Calculated properties

At the transition-state theory on ωB97M-V//r2SCAN+rVV10 level, the reaction NH2* + BuSH → SBu* + NH3 (BuSH = butanethiol) on (101) surface of α-cristobalite SiO2 at a coverage of 4.9 NH2 nm⁻² (in-plane cell area 1.63 nm², pressure of the gas 10 Pa) (remark: r2SCAN+rVV10 missed its lab check on sticking probabilities; a higher saddle may lie on the way; the slab has a lower form; the surface is metastable, as it has a lower form) shows a log10 of the net rate per site in s⁻¹, ignoring competing reactions (150 °C) of -8.6, a log10 of the net rate per site in s⁻¹, ignoring competing reactions (250 °C) of -7.4, a log10 of the net rate per site in s⁻¹, ignoring competing reactions (350 °C) of -6.5 and a log10 of the net rate per site in s⁻¹, ignoring competing reactions (450 °C) of -5.9. According to transition-state theory on optB88-vdW//r2SCAN+rVV10, the reaction Ru(chd)(CO)3 → Ru(chd)(CO)2* + CO* (Ru(chd)(CO)3 = tricarbonyl(1,3-cyclohexadiene)ruthenium) at a full inhibitor layer of butanal (bound by butanal → C4H7O* + ½ H2; 3.8 per nm²) on clean (0001) facet of Ru (in-plane cell area 1.57 nm², pressure of the gas 10 Pa) (remark: not checked against measurements; a product has no bond to the surface, and might desorb; an unconfirmed saddle; with estimated vibrations) has a log10 of the net rate per site in s⁻¹, ignoring competing reactions (150 °C) of -8.6, a log10 of the net rate per site in s⁻¹, ignoring competing reactions (250 °C) of -7.8 and a log10 of the net rate per site in s⁻¹, ignoring competing reactions (350 °C) of -8.4. At the transition-state theory on rev-vdW-DF2//r2SCAN+rVV10 level, the reaction N-[C2H6ClSi]* + HfCl4 → N-HfCl3* + [C2H6ClSi]Cl at a full inhibitor layer of dichlorodimethylsilane (bound by SiMe2Cl2 + H* → SiC2H6Cl* + HCl; 2.6 per nm²), less one molecule per cell, on non-crystalline Si3N4 with 4.3 surface NH2 and 4.3 surface NH per square nanometer (in-plane cell area 1.16 nm², pressure of the gas 10 Pa) (remark: not checked against measurements; an unconfirmed saddle; its edge-sharing tetrahedra may be unusually reactive; one patch of a glass that a learned potential made; the slab has a lower form; with estimated vibrations) shows a log10 of the net rate per site in s⁻¹, ignoring competing reactions (150 °C) of -27.1, a log10 of the net rate per site in s⁻¹, ignoring competing reactions (250 °C) of -20.7 and a log10 of the net rate per site in s⁻¹, ignoring competing reactions (350 °C) of -17.6. At the transition-state theory on r2SCAN+rVV10 level, the reaction Ru(tmm)(CO)3 → Ru(tmm)(CO)2* + CO (Ru(tmm)(CO)3 = tricarbonyl(trimethylenemethane)ruthenium) at a full inhibitor layer of butylphosphonic acid (bound by BuPO3H2 + OH* → PC4H10O3* + H2O; 5.4 per nm²) on a-Al2O3 (7.2 OH/nm²) (in-plane cell area 1.11 nm², pressure of the gas 10 Pa) (remark: not checked against measurements; a structure isn't fully relaxed; a surface atom is drawn up, over an unknown barrier; from a constrained structure, not a true saddle; one patch of a glass that a learned potential made; the final products' energy is unknown; the reference layer relaxed to a lower form; the slab has a lower form; with estimated vibrations) shows a log10 of the net rate per site in s⁻¹, ignoring competing reactions (150 °C) of -179.3, a log10 of the net rate per site in s⁻¹, ignoring competing reactions (250 °C) of -145.1 and a log10 of the net rate per site in s⁻¹, ignoring competing reactions (350 °C) of -121.8.